DFT results

| formula | space group | theory | remark | excess enthalpy over a mechanical mixture of P63/mmc BN and P63/mmc BP [meV atom⁻¹] |
|---|---|---|---|---|
| orthorhombic B3PN2 | Cmcm | LDA | doubtful: it includes the strain energy of another functional's geometry | 259.2 |